ScMgAg₂Au₃ (No. 5) | DFT (PBEsol) | formation energy: -0.39 eV per atom
CrNi₆Sb (No. 123) | MACE-MPA-0 (machine-learned potential) | formation energy: -0.05 eV per atom
PtPd₅ (No. 189) | RPA@r2SCAN (remark: doubtful: it includes the strain energy of another functional's geometry) | formation energy: 0.01 eV per atom
InAlAsSb (P4/mmm) | DFT (PBEsol) | formation energy: 0.01 eV per atom
B₄NP₂As (No. 25) | rev-vdW-DF2 | formation energy: 0.20 eV per atom
AsTe (No. 225) | AM05 | formation energy: 0.07 eV per atom
SrAg₂GeSi (No. 107) | DFT (PBEsol) | formation energy: -0.37 eV per atom
ordered ScCu₂Si₀.₅Ge₀.₅C (No. 38) | PET-OMat-S (machine-learned potential) | formation energy: -0.08 eV per atom